DFT results

## substrate-free Hf0.5Zr0.5O2 film 6 cation layers thick, cut parallel to the (-111) plane of the monoclinic P21/c crystal, Hf and Zr in alternate planes, with 2 H2O taken up on each face, doped with 1 La for Hf and 1 interstitial H per 44 Å² cell, dopants in the middle layers
one-shot HSE06 on r2SCAN+rVV10 orbitals and geometries results
remark: not checked against measurements
solution energy (taking up hexagonal La2O3 and H2O and giving off monoclinic HfO2): 1.007 eV per La

## free-standing HfO2 slab (parent phase: polar orthorhombic Pca21, orientation: (111), cation layers: 6), polar axis c, with 1 × (OH⁻ added on the positive face and H⁺ added on the negative face), doped with 1 La for Hf and 1 interstitial H per 45 Å² cell, dopants in the middle layers
LDA on r2SCAN+rVV10 geometries results
remark: not checked against measurements
solution energy (taking up hexagonal La2O3 and H2O and giving off monoclinic HfO2): 0.187 eV per La

## 7-cation-layer α-Al2O3(0001) slab (corundum, R-3c) in vacuum, indexed on a 4.8 × 4.8 × 13.0 Å cell, 2×2 supercell, clean, 1 La substituting for Al per 78 Å² cell in the second cation layer
one-shot HSE06 on r2SCAN+rVV10 orbitals and geometries results
remark: not checked against measurements
solution energy (taking up hexagonal La2O3 and giving off corundum): 2.776 eV per La

## free-standing ZrO2 slab (parent phase: polar orthorhombic Pca21, orientation: (111), cation layers: 6), polar c axis, 1×2 supercell, 2 OH⁻ adsorbed on the positive surface and as many H⁺ on the negative, 2 La substituting for Zr and 1 O vacancy, all per 92 Å² cell, dopants in the central layers
PBEsol on r2SCAN+rVV10 geometries results
remark: not checked against measurements
solution energy (taking up hexagonal La2O3 and giving off monoclinic ZrO2): 0.452 eV per La